TiO2 (rutile phase, 8-f.u. supercell, 1 Ti replaced with Ge) (pseudomorphic (101) film on RuO2, P-1 phase, ideal rutile frame) was studied in DFT-LDA (remark: the same calculation in PBEsol on the r2SCAN+rVV10 structure missed its lab check), where its optical dielectric constant along the a axis equals 7.11, its bb component of the electronic dielectric tensor equals 6.91 and its ε∞ along c equals 8.21.

NaTaO3 (perovskite) (biaxially strained (001) film, ε = -2%, Pnma structure, pseudocubic axes apc ≤ bpc) was studied in DFT-LDA (remark: the same calculation in PBEsol on the r2SCAN+rVV10 structure missed its lab check), where its optical dielectric constant along the a axis equals 5.32, its bb component of the electronic dielectric tensor equals 5.32 and its ε∞ along c equals 5.34.

perovskite SrTiO3 with 1 Sc_Ti and 1 Nb_Ti substitutions in 8 formula units (lowest-energy config. found, stress = 0, SG P1, pseudocubic a ≤ b ≤ c) was studied in PBEsol on r2SCAN+rVV10 geometries (remark: this method missed its lab check; functionals give different space groups), where its optical dielectric constant along the a axis equals 5.68, its bb component of the electronic dielectric tensor equals 5.87 and its ε∞ along c equals 5.86.

a (001) superlattice of rutile TiO2 and GeO2 (3 and 1 cation planes in turn, stress-free, space group Amm2, the ideal rutile cell's axes a ≤ b) was studied in DFT-LDA (remark: the same calculation in PBEsol on the r2SCAN+rVV10 structure missed its lab check), where its optical dielectric constant along the a axis equals 6.38, its bb component of the electronic dielectric tensor equals 6.38 and its ε∞ along c equals 7.59.

Within DFT-LDA, the Ruddlesden–Popper (RP) compound Ca4Sn3O10 (stress-free P21/c crystal, undistorted RP cell directions, a no longer than b) (remark: the same calculation in PBEsol on the r2SCAN+rVV10 structure missed its lab check; the Ruddlesden-Popper cell can't hold tilts that may lower it) is found to have an optical dielectric constant along the a axis of 4.14, a bb component of the electronic dielectric tensor of 4.14 and an ε∞ along c of 4.08.

Within DFT-LDA, Ruddlesden-Popper Sr2TiO4 with 2 Sr replaced by Ca per 4 formula units (lowest arrangement found, stress-free, space group Cmm2, the ideal Ruddlesden-Popper cell's axes a ≤ b) (remark: the same calculation in PBEsol on the r2SCAN+rVV10 structure missed its lab check; its symmetry isn't settled) is found to have an optical dielectric constant along the a axis of 5.14, a bb component of the electronic dielectric tensor of 5.16 and an ε∞ along c of 4.85.

perovskite SrTiO3 with 4 Sr replaced by Ca in a supercell of 8 formula units (single SQS, (001) film under -1% biaxial strain, space group Pm, pseudocubic axes a ≤ b) was studied in DFT-LDA (remark: the same calculation in PBEsol on the r2SCAN+rVV10 structure missed its lab check; for one orientation of the dopants), where its optical dielectric constant along the a axis equals 6.26, its bb component of the electronic dielectric tensor equals 6.31 and its ε∞ along c equals 5.95.

a rutile TiO2 supercell (8 formula units) with 1 Al and 1 Ta substituting for Ti atoms (lowest-energy configuration found, (110) film under +2% biaxial strain, space group P1, ideal rutile axes with a ≤ b) was studied in DFT (PBEsol) (remark: the same calculation in PBEsol on the r2SCAN+rVV10 structure missed its lab check; for one orientation of the dopants), where its optical dielectric constant along the a axis equals 6.32, its bb component of the electronic dielectric tensor equals 6.32 and its ε∞ along c equals 7.40.